First-principles data

When double perovskite Sr2AlTaO6 (#225) is calculated with GAM (remark: without LO-TO splitting), the highest zone-center phonon frequency is 808 cm⁻¹.
We ran DFT (r2SCAN) on ZnCdCu4O6 (Pmm2) (remark: without LO-TO splitting) and found that its highest zone-center phonon frequency is 557 cm⁻¹.
When monoclinic Cd3AsBr2Cl (#6) is calculated with DFT (r2SCAN) (remark: without LO-TO splitting), the highest zone-center phonon frequency is 247 cm⁻¹.
When orthorhombic Au2HgGeS2Te2 (#42) is calculated with WC (remark: without LO-TO splitting), the highest zone-center phonon frequency is 324 cm⁻¹.
We ran SevenNet-l3i5 (machine-learned potential) on tetragonal TiRh2Ni (#123) (remark: without LO-TO splitting) and found that its highest zone-center phonon frequency is 247 cm⁻¹.
When cubic NiSnGe (#216) is calculated with PET-OMat-S (machine-learned potential) (remark: without LO-TO splitting), the highest zone-center phonon frequency is 175 cm⁻¹.
When tetragonal Hg2SiGeP4 (#82) is calculated with DFT (PBEsol) (remark: without LO-TO splitting), the highest zone-center phonon frequency is 456 cm⁻¹.
When monoclinic In4GeO8 (#12) is calculated with MACE-MPA-0 (machine-learned potential) (remark: without LO-TO splitting), the highest zone-center phonon frequency is 671 cm⁻¹.
When monoclinic Mg6SSe5 (#12) is calculated with DFT (PBEsol) (remark: without LO-TO splitting), the highest zone-center phonon frequency is 334 cm⁻¹.
When monoclinic Zr2CoSi2 (#12) (-3% uniaxial strain along [100]) is calculated with DFT (PBEsol) (remark: without LO-TO splitting), the highest zone-center phonon frequency is 430 cm⁻¹.
When hexagonal KBC (#187) is calculated with PET-OMAD-S (machine-learned potential) (remark: without LO-TO splitting), the highest zone-center phonon frequency is 932 cm⁻¹.
When hcp Al is calculated with vdW-DF3-opt1 (remark: without LO-TO splitting), the highest zone-center phonon frequency is 304 cm⁻¹.
We ran DFT (PBEsol) on rhombohedral Mg3Ga2O6 (#160) (-1.6% biaxial strain in the (0001) plane) (remark: without LO-TO splitting) and found that its highest zone-center phonon frequency is 689 cm⁻¹.
When tetragonal GaVO4 (#82) (at 6 GPa) is calculated with hybrid DFT (HSE06) (remark: without LO-TO splitting), the highest zone-center phonon frequency is 945 cm⁻¹.
We ran HSEsol on tetragonal Cd4Bi2O (#139) (remark: without LO-TO splitting) and found that its highest zone-center phonon frequency is 280 cm⁻¹.
We ran DFT (r2SCAN) on hexagonal RbSrCO3F (#187) (remark: without LO-TO splitting) and found that its highest zone-center phonon frequency is 1445 cm⁻¹.